trigonal CN2NbTa2 (P3m1), (11-20) slab, 7.4 Å thick layer | optB88-vdW | density of states N(E) averaged over approximately E_F ± 0.2 eV 0.561 states/eV per atom
monoclinic Cd4SeTe3 (Pc), Bi incorporated on the Te sublattice (Bi_{Te}) (site 2 of 3), 1-in-12 replacement | BLYP (remark: doubtful) | total magnetization of the cell 1 μ_B | max. atomic spin moment m_s 0.341 μ_B